Calculated properties

[LDA] VRu4Ge3 (I4/mmm, No. 139): formation energy = -0.3 eV atom⁻¹
[r2SCAN] NbCo2Si (Fm-3m, No. 225): formation energy = -0.4 eV atom⁻¹
[PBEsol] MgHg2S3 (Cm), Cm order: formation energy = -0.6 eV atom⁻¹
[vdW-DF-cx] Mg2LuAu2Ga2 (R-3m) (remark: doubtful: it includes the strain energy of another functional's geometry): formation energy = -0.5 eV atom⁻¹
[WC] Au2AgSb (P4/mmm, No. 123) (remark: doubtful: it includes the strain energy of another functional's geometry): formation energy = 0.0 eV atom⁻¹
[PET-OMat-S (machine-learned potential)] AuAgZn2In2 (P3m1): formation energy = 0.0 eV atom⁻¹
[HSE06] Y5Cu4Al (P4/mmm, No. 123): formation energy = -0.3 eV atom⁻¹
[HSE06] Mg5In (Amm2, No. 38): formation energy = 0.0 eV atom⁻¹